First-principles data

DFT-LDA run on HfSnS2Se2 [P2/m, #10] finished: B_0 = 47 GPa